Simulation summary

## adsorbate-free α-quartz SiO2(0001) terminated by siloxane bridges, etch step (*O)2SiF2 + HF(g) → (*O)SiF3 + *OH (HF breaking the Si-O back bond; once the site has reacted with 2 HF), 1.44 nm² cell
rev-vdW-DF2//r2SCAN+rVV10 results
remark: not checked against measurements
reactant adsorption energy (negative if bound): -0.23 eV
reaction energy from separated reactants to product: -0.31 eV
ΔE_rxn (separated reactants → product, best site found): -0.55 eV

## hydroxylated β-Ga2O3(010) surface (5.8 terminal OH nm⁻², 5.8 bridging OH nm⁻²), reaction O-SnBr3* + H2O → O-SnBr2(OH)* + HBr (co-reactant's ligand exchange; following O-H* + SnBr4 → O-SnBr3* + HBr; the grafted Sn is bonded to one O and two OH of the surface), 1.37 nm² cell
HSE06-D3(BJ)//r2SCAN+rVV10 results
remark: not checked against measurements
adsorption energy before reaction (negative if bound): -0.84 eV
energy of the separated products relative to the separated reactants: 0.84 eV
reaction energy at the most stable site found, from separated reactants to separated products: 0.62 eV

## Ge(100)-(2×1), with one H on each dimer atom, reaction Ge-H* + SiH2Cl2 → Ge-SiH2Cl* + HCl (ligand exchange on a hydrogen-ended surface), 1.28 nm² cell
rev-vdW-DF2//r2SCAN+rVV10 results
remark: not checked against measurements
adsorption energy before reaction (negative if bound): -0.26 eV
energy of the separated products relative to the separated reactants: 0.45 eV
reaction energy ΔE, separated reactants → adsorbed products (before desorption): 0.25 eV
desorption energy of the gaseous product: 0.20 eV

## Si(100)-2×1 with each dimer capped by one NH2 and one H and all NH2 aligned along one side of the row, etch step (*Si)2(*SiH)Si(NH2) + H2O(g) → (*Si)2Si(NH2)(OH) + *SiH2 (H2O breaking the Si-Si dimer bond), 1.18 nm² cell
HSE06-D3(BJ)//r2SCAN+rVV10 results
remark: not checked against measurements
reactant adsorption energy (negative if bound): -0.52 eV
reaction energy from separated reactants to product: -0.90 eV